1. sodium barium strontium hydride Na₂BaSrH₆ in R3, rhombohedral: r2SCAN net spin moment 0.0 μB per atom
2. gallium tin bromide GaSn₂Br₅ in P1̄, triclinic: r2SCAN+rVV10 net spin moment 0.0 μB per atom
3. cesium bismuth sulfide CsBi₅S₈ in C2/m, monoclinic: r2SCAN+rVV10 net spin moment 0.0 μB per atom
4. BaSrMg4 in P63mc: PBE net spin moment 0.0 μB per atom
5. NaCaNi2N2 in P-4m2: r2SCAN net spin moment 0.0 μB per atom
6. Hg₃Te₂I₂ in I2₁2₁2₁, orthorhombic: r2SCAN+rVV10 net spin moment 0.0 μB per atom
7. CaY₂Ge₂Te₂ in R3̄m, rhombohedral: r2SCAN+rVV10 net spin moment 0.0 μB per atom
8. Th3Be2Si3H in P-62m: r2SCAN net spin moment 0.0 μB per atom
9. scandium ruthenium chloride Sc₇Ru₆Cl₂ in I4/mmm, tetragonal: r2SCAN+rVV10 net spin moment 0.0 μB per atom
10. cubic double perovskite Cs₂KInCl₆: rev-vdW-DF2 net spin moment 0.0 μB per atom
11. germanium dichloride in P4₁22, tetragonal: rev-vdW-DF2 net spin moment 0.0 μB per atom
12. lanthanum gallate in P4/mbm, tetragonal: r2SCAN net spin moment 0.0 μB per atom
13. Os-Hf-Ga compound Os₂HfGa in Fm3̄m, cubic: r2SCAN net spin moment 0.0 μB per atom
14. Na2ZnSnS4 in I-4: r2SCAN net spin moment 0.0 μB per atom
15. HgAl2Te4 in I-4: r2SCAN+rVV10 net spin moment 0.0 μB per atom
16. Na-Dy-Pb compound NaDyPb₂ in P4/mmm, tetragonal: r2SCAN (remark: 4f moments left out) net spin moment 0.0 μB per atom